First-principles data

Task: estimate the DFT-HSE06 result for Al on Ga's site with added H near the interface of amorphous Al2O3 on amorphous InGaZnO4 (2.6 Å into the amorphous InGaZnO4 from interface 2) (remark: one site in one model; not checked against measurements).
Answer: binding energy (positive if bound) relative to a free H atom (Fermi level at the VBM of amorphous InGaZnO4) 5.75 eV, binding energy (positive if bound) relative to a free H atom (Fermi level at mid-gap of amorphous InGaZnO4) 4.44 eV and binding energy (positive if bound) relative to a free H atom (Fermi level at the CBM of amorphous InGaZnO4) 3.13 eV

Task: estimate the HISS result for N on O's site with added H near the interface of amorphous SiO2 on amorphous InGaZnO4 (1.1 Å into the amorphous InGaZnO4 from interface 2) (remark: one site in one model; the defect moves or rebonds away from this site; an unsure charge correction; the passivant doesn't stay bonded at the defect; includes a wider rearrangement of the stack; not checked against measurements).
Answer: binding energy (positive if bound) relative to a free H atom (Fermi level at mid-gap of amorphous InGaZnO4) 3.23 eV

Task: estimate the DFT-HSE06 result for N on O's site with added H near the interface of amorphous Al2O3 on ZnO(11-20) (2.3 Å deep in ZnO, measured from interface 1) (remark: one site in one model; not checked against measurements).
Answer: binding energy (positive if bound) relative to a free H atom (charge +2 before and after) 3.39 eV, binding energy (positive if bound) relative to a free H atom (charge 0 before and after) 4.10 eV, binding energy (positive if bound) relative to a free H atom (Fermi level at mid-gap of ZnO) 3.80 eV and binding energy (positive if bound) relative to a free H atom (Fermi level at the CBM of ZnO) 3.14 eV

Task: estimate the DFT-HSE06 result for W on Ga's site with added H near the interface of amorphous Al2O3 on β-Ga2O3(-201) (interface 1, 2.3 Å deep in β-Ga2O3) (remark: one site in one model; the passivant doesn't stay bonded at the defect; its depth differs with its charge; not checked against measurements).
Answer: binding energy (positive if bound) relative to a free H atom (charge +3 before and after) 2.94 eV, binding energy (positive if bound) relative to a free H atom (charge +2 before and after) 2.39 eV, binding energy (positive if bound) relative to a free H atom (charge +1 before and after) 1.30 eV, binding energy (positive if bound) relative to a free H atom (Fermi level at the VBM of β-Ga2O3) 5.28 eV, binding energy (positive if bound) relative to a free H atom (Fermi level at mid-gap of β-Ga2O3) 3.18 eV and binding energy (positive if bound) relative to a free H atom (Fermi level at the CBM of β-Ga2O3) 1.31 eV

Q: What does HISS give for N replacing O, plus added H, near the interface of an amorphous HfO2 layer on amorphous InGa3Zn2O8 (a-InGa3Zn2O8 side of interface 1, d = 2.3 Å) (remark: one site in one model; includes a wider rearrangement of the stack; its depth differs with its charge; the passivant doesn't stay bonded at the defect; not checked against measurements)?
A: The binding energy (positive if bound) relative to a free H atom (charge +5 before and after) is 4.51 eV, the binding energy (positive if bound) relative to a free H atom (charge +4 before and after) is 2.95 eV, the binding energy (positive if bound) relative to a free H atom (Fermi level at the VBM of amorphous InGa3Zn2O8) is 5.74 eV and the binding energy (positive if bound) relative to a free H atom (Fermi level at mid-gap of amorphous InGa3Zn2O8) is 3.96 eV.

Q: What does DFT-r2SCAN give for a regular As-As bond with added H near the interface of Al2O3 on As-terminated GaAs(001) (top interface Al2O3/GaAs(001) with As termination, no. 1, 1.0 Å on the GaAs side) (remark: one site in one model; includes a wider rearrangement of the stack; not checked against measurements)?
A: The binding energy (positive if bound) relative to a free H atom (Fermi level at the VBM of GaAs) is 1.73 eV.

Task: estimate the DFT-HSE06 result for a Si vacancy with added H near the interface of SiO2 on Si0.75Ge0.25(001) strained to Si (0.9 Å deep in Si0.75Ge0.25, measured from interface 1) (remark: one site in one model; the defect moves or rebonds away from this site; includes a wider rearrangement of the stack; the passivant doesn't stay bonded at the defect; not checked against measurements).
Answer: binding energy (positive if bound) relative to a free H atom (charge 0 before and after) 2.97 eV, binding energy (positive if bound) relative to a free H atom (charge -1 before and after) 2.98 eV, binding energy (positive if bound) relative to a free H atom (Fermi level at the VBM of Si0.75Ge0.25) 2.97 eV, binding energy (positive if bound) relative to a free H atom (Fermi level at mid-gap of Si0.75Ge0.25) 2.97 eV and binding energy (positive if bound) relative to a free H atom (Fermi level at the CBM of Si0.75Ge0.25) 2.98 eV

Q: What does DFT-r2SCAN give for a •N≡Ga3 dangling bond with an added H, near the interface of Si3N4 on GaN(1-100) (1.1 Å deep in GaN, measured from interface 2) (remark: one site in one model; a lower structure may be missing; not checked against measurements)?
A: The binding energy (positive if bound) relative to a free H atom (charge 0 before and after) is 4.60 eV, the binding energy (positive if bound) relative to a free H atom (Fermi level at the VBM of GaN) is 4.60 eV, the binding energy (positive if bound) relative to a free H atom (Fermi level at mid-gap of GaN) is 4.47 eV and the binding energy (positive if bound) relative to a free H atom (Fermi level at the CBM of GaN) is 3.29 eV.

Task: estimate the HISS result for N on O's site with added H near the interface of amorphous Al2O3 on amorphous InGaZn4O7 (2.2 Å into the amorphous InGaZn4O7 from interface 1) (remark: one site in one model; includes a wider rearrangement of the stack; the passivant doesn't stay bonded at the defect; an unsure charge correction; not checked against measurements).
Answer: binding energy (positive if bound) relative to a free H atom (charge +4 before and after) 3.07 eV

Task: estimate the HISS result for missing O atom with H added, near the boundary of amorphous HfO2 on amorphous InGaZnO4 (a-HfO2 side of interface 1, d = 1.9 Å) (remark: one site in one model; includes a wider rearrangement of the stack; a lower structure may be missing; the passivant doesn't stay bonded at the defect; not checked against measurements).
Answer: binding energy (positive if bound) relative to a free H atom (Fermi level at the VBM of amorphous InGaZnO4) 6.65 eV, binding energy (positive if bound) relative to a free H atom (Fermi level at mid-gap of amorphous InGaZnO4) 4.87 eV and binding energy (positive if bound) relative to a free H atom (Fermi level at the CBM of amorphous InGaZnO4) 3.10 eV

Q: What does DFT-HSE06 give for an N vacancy with added H near the interface of HfO2 on GaN(0001) (1.5 Å into the GaN from interface 1, the Ga face, (0001), of GaN against HfO2) (remark: one site in one model; the defect moves or rebonds away from this site; includes a wider rearrangement of the stack; the passivant doesn't stay bonded at the defect; its depth differs with its charge; not checked against measurements)?
A: The binding energy (positive if bound) relative to a free H atom (charge +3 before and after) is 1.87 eV, the binding energy (positive if bound) relative to a free H atom (charge +2 before and after) is 2.53 eV, the binding energy (positive if bound) relative to a free H atom (Fermi level at the VBM of GaN) is 4.95 eV and the binding energy (positive if bound) relative to a free H atom (Fermi level at mid-gap of GaN) is 3.35 eV.

Task: estimate the HISS result for an O vacancy with added H near the interface of amorphous HfO2 on monolayer WS2 (a-HfO2 side of interface 1, d = 1.1 Å) (remark: one site in one model; the defect moves or rebonds away from this site; a lower structure may be missing; the passivant doesn't stay bonded at the defect; includes a wider rearrangement of the stack; not checked against measurements).
Answer: binding energy (positive if bound) relative to a free H atom (Fermi level at the VBM of monolayer WS2) 4.27 eV and binding energy (positive if bound) relative to a free H atom (Fermi level at mid-gap of monolayer WS2) 3.19 eV

Q: What does HISS give for an O vacancy with added H near the interface of HfO2 on Si(001) (6.5 Å into the amorphous HfO2 from interface 1, the upper (001) face of Si against HfO2) (remark: one site in one model; not checked against measurements)?
A: The binding energy (positive if bound) relative to a free H atom (charge +1 before and after) is 3.77 eV and the binding energy (positive if bound) relative to a free H atom (Fermi level at the CBM of Si) is 3.77 eV.

Task: estimate the DFT-r2SCAN result for N replacing O, plus added H, near the interface of an amorphous Al2O3 layer on amorphous InGa3Zn2O8 (a-InGa3Zn2O8 side of interface 1, d = 2.5 Å) (remark: one site in one model; includes a wider rearrangement of the stack; an unsure charge correction; the passivant doesn't stay bonded at the defect; not checked against measurements).
Answer: binding energy (positive if bound) relative to a free H atom (charge +5 before and after) 3.59 eV, binding energy (positive if bound) relative to a free H atom (charge +4 before and after) 4.52 eV, binding energy (positive if bound) relative to a free H atom (charge +3 before and after) 4.03 eV, binding energy (positive if bound) relative to a free H atom (charge +2 before and after) 3.52 eV, binding energy (positive if bound) relative to a free H atom (Fermi level at the VBM of amorphous InGa3Zn2O8) 4.61 eV and binding energy (positive if bound) relative to a free H atom (Fermi level at mid-gap of amorphous InGa3Zn2O8) 3.76 eV

Q: What does DFT-HSE06 give for a Ga dangling bond (backed by three N) with added H near the interface of Si3N4 on the polar faces of Al0.25Ga0.75N (0.6 Å into the Al0.25Ga0.75N from interface 1, the metal face, (0001), of Al0.25Ga0.75N against Si3N4) (remark: one site in one model; a lower structure may be missing; not checked against measurements)?
A: The binding energy (positive if bound) relative to a free H atom (Fermi level at mid-gap of Al0.25Ga0.75N) is 2.46 eV.

Q: What does DFT-HSE06 give for a V_O–H complex near the o-HfO2(100)/a-SiO2 interface (offset 0.3 Å from interface no. 1 toward the interior of the orthorhombic HfO2) (remark: one site in one model; includes a wider rearrangement of the stack; not checked against measurements)?
A: The binding energy (positive if bound) relative to a free H atom (charge +1 before and after) is 3.68 eV, the binding energy (positive if bound) relative to a free H atom (charge -1 before and after) is 3.16 eV and the binding energy (positive if bound) relative to a free H atom (Fermi level at the CBM of orthorhombic HfO2) is 2.26 eV.